Computed values

MoS2 (6 layers) in stacking configuration AbA→BcB→CaC→AbA→BcB→AbA, atomic planes listed from the bottom, A/B/C for anions and a/b/c for cations; r²SCAN+rVV10 (remark: not checked against measurements); layer 6 character of the valence-band maximum (bottom layer = 1) 9 %; conduction band minimum at K relative to the top vacuum level -4.552 eV; layer-resolved CBM weight (layer 1, numbered bottom to top) 100 %; layer-resolved CBM weight (layer 2, numbered bottom to top) 0.00 %; layer-resolved CBM weight (layer 3, numbered bottom to top) 0.00 %; layer-resolved CBM weight (layer 4, numbered bottom to top) 0.00 %